Simulation summary

ZrPoTe2Cl6 in P2 by HSE06 with spin-orbit coupling => share of the conduction edge's spins on one axis in HSE06 83 %, spin splitting at the conduction edge in HSE06 126 meV, band gap with spin-orbit coupling in HSE06 1.07 eV, share of the valence edge's spins on one axis in HSE06 81 %, spin splitting at the valence edge in HSE06 103 meV, linear coefficient of the conduction edge's spin splitting in HSE06 0.81 eV Å